Computed values

* rhombohedral SnPbSi₄CGe₅ [R3, no. 146]: PET-OMat-S (machine-learned potential) (remark: doubtful: the cell and its end members may not have kept one structure) alloy formation enthalpy from the R3 parent compounds Sn₂Si₄CGe₅ and Pb₂Si₄CGe₅ 26.53 meV per atom